DFT results

anti-bixbyite Mg3N2 by r2SCAN → hole Fröhlich polaron binding energy 351 meV, electron polaron binding energy (Fröhlich model) 50 meV
ordered PtSe0.25S0.75 [P-4m2] by r2SCAN → hole Fröhlich polaron binding energy 3 meV, electron polaron binding energy (Fröhlich model) 3 meV
BaSi7P10 [P1] by r2SCAN → hole Fröhlich polaron binding energy 22 meV, electron polaron binding energy (Fröhlich model) 11 meV
Sr2ZnO3 [C2/c] by r2SCAN → hole Fröhlich polaron binding energy 299 meV, electron polaron binding energy (Fröhlich model) 108 meV
breyite (CaSiO3) by r2SCAN → hole Fröhlich polaron binding energy 518 meV, electron polaron binding energy (Fröhlich model) 165 meV